Computed values

We ran r²SCAN molecular dynamics on one impact of a neutral 5 eV Cl atom on clean (0001) surface of ruthenium (θ_i = 0° from the normal, aim point 0.1 Å off the topmost Ru, impact parameter b = 0.10 Å (top Ru) and 1.48 Å (Ru, 2.0 Å deep), T_slab = 0 K, depth = 0 at the topmost host atom, positive downward) (remark: one trajectory, not a mean) and found that its nearest-neighbor distance d_NN of the projectile at 1.3 fs is 3.42 angstrom, its nearest-neighbor distance d_NN of the projectile at 11.4 fs is 2.78 angstrom, its nearest-neighbor distance d_NN of the projectile at 20.8 fs is 2.14 angstrom, its nearest-neighbor distance d_NN of the projectile at 32.2 fs is 1.66 angstrom, its nearest-neighbor distance d_NN of the projectile at 38.4 fs is 1.89 angstrom and its nearest-neighbor distance d_NN of the projectile at 55.9 fs is 2.98 angstrom.

We ran HSE06 on r²SCAN geometries on an O atom (bonded to 2 In and 1 Ga at 1.80 to 2.22 Å) in non-crystalline In-Ga oxide of metal composition In:Ga = 1:2 (defect-free, melt-quenched sample 3) (remark: such values missed their lab check; a learned potential made the glass; the sign means little, as η is near 1) and found that its ¹⁷O QCC (C_Q) is 4.18 MHz.

When a W substitutional (WSi) in diamond cubic Si [#227] (charge -1, spin 1/2, about D2d symmetry, nucleus: Si with 4 Si at 2.35 to 2.36 Å, 3.87 Å from the atom with the most spin, mean of 4 alike) is calculated with r²SCAN on HSE06 geometries, the spin density integrated over the atom's Voronoi cell is 0.021 electrons.

When a B substitutional paired with a Sb substitutional (BGe–SbGe) in diamond-cubic Ge (at the measured lattice, charge 0, C3v symmetry, local vibrational mode: the highest of 2, 2-fold degenerate) is calculated with r2SCAN meta-GGA, the harmonic vibrational frequency shift on substituting ¹⁰B for the defect's ¹¹B is 24.9 1/cm.

We ran GGA-PBEsol on vacancy-compensated Tb-doped ZrO2 in the antipolar Pbca structure, 6.25% Tb on cation sites, 1.56% V_O on O sites (zero external stress, random alloy modelled by one Zr30Tb2O63 SQS) (remark: not checked against measurements) and found that its ΔE relative to the polar Pca2_1 phase is -6.0 meV per formula unit.

We ran r2SCAN meta-GGA on a Ga vacancy near the Al2O3/In0.5Ga0.5As(110) interface (1.0 Å into the In0.5Ga0.5As from interface 1, the upper (110) face of In0.5Ga0.5As against Al2O3, at a site bonded to 3 As + 1 O, Fermi level at the VBM of In0.5Ga0.5As, against α-Ga) (remark: one site in one model; the defect moves or rebonds away from this site; not converged with the cell's size; not checked against measurements) and found that its formation energy of the defect with charge q = +3 is 2.86 eV.

We ran DD-RSH-CAM on a vanadium substitutional on Al in MgAl2O4 spinel and found that its r_min(V–O), charge state q = -1 is 2.09 angstrom and its displacement of V from the lattice site in charge state -1 is 0.00 angstrom.

When NiGe [Pnma] (MnP-type structure, axes b < a < c, in tension along [100], other stresses relaxed) is calculated with GGA-PBEsol, the true axial stress σ_t under 27.5% tensile strain is 12.2 GPa.